Computed values

According to r2SCAN, Mn5AuS8 [F-43m] has a field gradient Vzz (Au) of 0.00 ×10²¹ V/m².